DFT results

We ran DFT-LDA on tetragonal Ca1 Ge1 Pt2 Ti1 (#119) and found that its DOS within ~0.2 eV of EF is 0.700 states/eV per atom.